DFT results

[EAM (force field)] Ti3W in Fm-3m (remark: doubtful: the cell and its end members may not have kept one structure): ΔE_mix vs. Im-3m W and Im-3m Ti = 159.5 meV per atom